Calculated properties

[DD-RSH-CAM with spin-orbit coupling] tetragonal RbNaTe [P4/nmm]: calculated band gap = 3.53 eV
[r²SCAN] AgCdF3 [R3c]: mass density = 6.13 g/cm3, energy above the convex hull of competing phases = 41 meV per atom, cohesive energy = 3.23 eV atom⁻¹
[r2SCAN+rVV10] hexagonal Ba2CdCl6 [P-62m]: calculated band gap = 3.55 eV
[r2SCAN, of the electrons alone] monoclinic AuOCl [P2_1/c]: double refraction = 0.451, refractive index (RI) = 2.498